DFT results

We ran DFT (r2SCAN) on Hf2AlO in P6_3/mmc and found that its mass per unit volume is 10.81 g cm⁻³, its mean nearest-neighbour distance is 2.455 angstrom, its length of lattice vector a is 3.070 angstrom, its c-axis length is 15.06 angstrom and its average of the 3 shortest interatomic distances from the Hf site is 2.309 angstrom. We ran DFT (r2SCAN) on La4O2TeS3 in Cm and found that its mass per unit volume is 5.576 g cm⁻³, its mean nearest-neighbour distance is 2.624 angstrom, its length of lattice vector a is 13.60 angstrom, its b is 6.049 angstrom, its c-axis length is 6.698 angstrom and its β (conventional cell) is 118.7 °. When VAu in P4/nmm is calculated with DFT-PBEsol, the mass per unit volume is 13.69 g cm⁻³, the mean nearest-neighbour distance is 2.641 angstrom, the length of lattice vector a is 3.175 angstrom, the c-axis length is 5.968 angstrom and the average of the 14 shortest interatomic distances from the V site is 2.842 angstrom. When ScPtCuIn in F-43m is calculated with DFT (r2SCAN), the mass per unit volume is 10.26 g cm⁻³, the mean nearest-neighbour distance is 2.802 angstrom, the length of lattice vector a is 6.471 angstrom and the average of the 8 shortest interatomic distances from the Cu site is 2.802 angstrom. When half-Heusler CoNbSb in F-43m is calculated with DFT (r2SCAN), the mass per unit volume is 8.673 g cm⁻³, the mean nearest-neighbour distance is 2.572 angstrom, the length of lattice vector a is 5.940 angstrom and the average of the 4 shortest interatomic distances from the Nb site is 2.572 angstrom. Measurements on it find a density of 8.866 g/cm³ (half-Heusler, polycrystal, from lattice constant, hot pressed at 1100 C, X-ray density) and a = 5.897 Å (half-Heusler, JCPDS reference card, X-ray diffraction). When CdIn2SiN4 in I-42m is calculated with DFT (r2SCAN), the mass per unit volume is 6.505 g cm⁻³, the mean nearest-neighbour distance is 1.922 angstrom, the length of lattice vector a is 4.918 angstrom, the c-axis length is 8.995 angstrom and the average of the 4 shortest interatomic distances from the Si site is 1.757 angstrom. We ran DFT-PBEsol on Y6As2PSb3 in C2/m and found that its mass per unit volume is 5.804 g cm⁻³, its mean nearest-neighbour distance is 2.898 angstrom, its length of lattice vector a is 7.193 angstrom, its b is 12.45 angstrom, its c-axis length is 7.300 angstrom and its β (conventional cell) is 109.2 °. When Lu2Se3 in R-3c is calculated with DFT (r2SCAN), the mass per unit volume is 7.210 g cm⁻³, the mean nearest-neighbour distance is 2.772 angstrom, the length of lattice vector a is 7.005 angstrom, the c-axis length is 19.08 angstrom and the average of the 6 shortest interatomic distances from the Lu site is 2.805 angstrom.